crystal & space group & system & functional & remark & result \\
\hline
Si(100)-(2×1), with one H on each dimer atom & - & etch step (*Si)2(*SiH)SiF + F(g) → (*Si)2SiF2 + *SiH• (F• breaking the Si-Si dimer bond), 1.18 nm² cell & r2SCAN+rVV10 & not checked against measurements & reaction energy with the separated reactants as the zero of energy -4.06 eV \\
a-InGaZnO$_{4}$ at a low density of 5.24 g/cm³ & - & O atom (bonded to 2 In and 2 Zn; 2.60 Å from the defect) at interstitial H (charge -1; as H on metal; nearest metals Ga at 1.6 Å, Zn at 2.4 Å, Zn at 2.4 Å, Zn at 2.8 Å and In at 3.0 Å) & LAK on r2SCAN geometries & such values missed their lab check; a learned potential made the glass; usually not the lowest form at this charge & ¹⁷O C_Q 1.52 MHz \\
gaseous FeBr2⁺ & - & sextet, cation of: iron dibromide & r2SCAN-D4//ωB97X-D3(BJ) & the quartet is spin-contaminated, so the true gap may differ much & electronic spin-state splitting E$_{quartet}$ − E$_{sextet}$ 1.09 eV \\
Mo & Im$\bar{3}$m & free-standing [111] nanowire (d = 0.86 nm), 10 atoms per repeat, 300 K, current along the wire & DFT-r2SCAN & not checked against measurements; magnetic here, unlike the bulk, perhaps spuriously; functionals differ widely on its moments; another spin state competes; the k-mesh may miscount a channel & ballistic conductance G$_{b}$ 9.66 G₀; ballistic conductance normalised to cross-sectional area 1.30 ×10¹⁵ S/m²; ratio of ballistic conductance per cross-sectional area to that of the bulk 1.08; conductivity ratio σ/σ$_{bulk}$ assuming equal, constant relaxation times 0.686; ratio of majority-spin to total ballistic conductance 49 % \\
clean AlN(10-10) & - & band of the N-H stretch of NH bonded to three Al (one mode per cell) at the reacting site after the step N2H4(g) → N2H3* + H* (at two bonded surface atoms (bare Al and bare N)), 1.2 nm² cell & rev-vdW-DF2 & not checked against measurements; the product may have lower forms & integrated IR absorption intensity per cell, polarised along the surface normal 3.0 km/mol \\
gaseous HfI(NMe2)3 & - & name: tris(dimethylamido)iodohafnium & PBE0-D3(BJ)//ωB97X-D3(BJ) & not checked against measurements & first vertical ionization energy 7.74 eV; ionization energy (adiabatic) 7.32 eV \\
selenium–silver neutral-atom pair in isolation & - & lowest electronic state found, head-on collision, by centre-of-mass energy & scalar-relativistic PBE0 & not checked against measurements & minimum interatomic separation R$_{min}$ in a collision at 1 eV 1.863 angstrom; minimum interatomic separation R$_{min}$ in a collision at 3 eV 1.770 angstrom; minimum interatomic separation R$_{min}$ in a collision at 10 eV 1.593 angstrom; minimum interatomic separation R$_{min}$ in a collision at 30 eV 1.376 angstrom; minimum interatomic separation R$_{min}$ in a collision at 100 eV 1.120 angstrom; minimum interatomic separation R$_{min}$ in a collision at 300 eV 0.894 angstrom \\
an isolated pair of neutral Ti and Y atoms & - & lowest electronic state found, relative to the separate atoms & scalar-relativistic r2SCAN & not checked against measurements; r2SCAN's free Ti atom has a configuration that isn't the lowest in CCSD(T) & interatomic potential at 0.9 Å 193.3 eV; interatomic potential at 1 Å 123.0 eV; interatomic potential at 1.1 Å 78.19 eV; interatomic potential at 1.2 Å 50.18 eV; interatomic potential at 1.3 Å 31.92 eV; interatomic potential at 1.4 Å 19.98 eV \\